First-principles data

Formula, System, Method, Result
gaseous BMe2(dmae)⁺, "doublet, in loosely held pieces, cation of: (2-dimethylaminoethoxy)dimethylborane", ωB97X-D3(BJ), Hirshfeld charge of the boron atom 0.26 e; Hirshfeld ρs(B) 0.02
gaseous BCl2(iPr-amd)⁻, "doublet, anion of: dichloro(N,N'-diisopropylacetamidinato)borane", ωB97X-D3(BJ), "Hirshfeld charge of the boron atom 0.12 e; algebraically smallest Hirshfeld charge of an individual chlorine atom -0.25 e; max. Hirshfeld charge on one Cl atom -0.23 e; Hirshfeld charge on the N,N'-diisopropylacetamidinato ligand -0.64 e; Hirshfeld ρs(B) 0.03; lowest integrated spin density on a single Cl atom (Hirshfeld partitioning) 0.01"